Calculated properties

- CdHgS<sub>3</sub>SeZn<sub>2</sub> (Pm), (001) in-plane biaxial strain of +1.2%: RS-DDH calculated band gap 1.61 eV